{"formula": "zirconium silicon telluride", "sg": "P4/nmm", "xc": "PBE+D3(BJ)", "c44 [GPa]": 67.68}
{"formula": "BaLaGaO4", "sg": "I4mm", "xc": "MACE-MPA-0+D3(BJ) (machine-learned potential)", "c44 [GPa]": 52.89, "Poisson's ratio (Hill)": 0.306, "longitudinal wave velocity of the polycrystalline aggregate [km/s]": 5.548, "polycrystalline shear wave velocity [km/s]": 2.935, "θD from elastic constants [K]": 403.0}
{"formula": "TiFe3", "sg": "P4/mmm", "xc": "PET-OMat-S (machine-learned potential)", "c44 [GPa]": 92.87, "Poisson's ratio (Hill)": 0.285, "longitudinal wave velocity of the polycrystalline aggregate [km/s]": 5.772, "polycrystalline shear wave velocity [km/s]": 3.166, "θD from elastic constants [K]": 457.0}
{"formula": "HgTi3", "sg": "Pm-3m", "xc": "DFT (LDA)", "c44 [GPa]": 71.28, "Poisson's ratio (Hill)": 0.324, "longitudinal wave velocity of the polycrystalline aggregate [km/s]": 4.960, "polycrystalline shear wave velocity [km/s]": 2.534, "θD from elastic constants [K]": 332.3}